compound; space group; system; functional; remark; result
Pb₂ZrSnO₆; R3m, #160; ε_[0001] = -0.75%, uniaxial; CHGNet 0.3.0+D3(BJ) (machine-learned potential); -; volume 14.4 Å³/atom
RuCoH₃; Cmcm, #63; with the lattice vectors of ZrCoH₃; PBE; -; "density of states within about 0.2 eV of the Fermi level 0.655 states/eV per atom; spin polarisation near the Fermi level -61.00 %; largest spin moment on one atom 1.657 μB"
ScPb₂NbO₆; Amm2, #38; ε_biax = -4.5% in the (100) plane; PBE; -; volume 13.6 Å³/atom
B₂AsSb; P3m1, #156; -; PET-OMAD-S (machine-learned potential); without LO-TO splitting; highest zone-center phonon frequency 652 cm-1
PbSe; Cmcm, #63; -; rev-vdW-DF2; doubtful; energy relative to the Pm-3m structure -162.4 meV/atom
ZrTaTi₆Si₈; Pmm2, #25; external pressure of 12 GPa; PBE; -; density of states within about 0.4 eV of the Fermi level 0.544 states/eV per atom
cubic CaRuO₃; Pm3̄m, #221; -; HSE06; -; net magnetic moment 0.40 μB/atom
PdNiGe₂; Pmc2₁, #26; with the lattice vectors of PdNiSi₂; PBE; -; density of states within about 0.2 eV of the Fermi level 0.256 states/eV per atom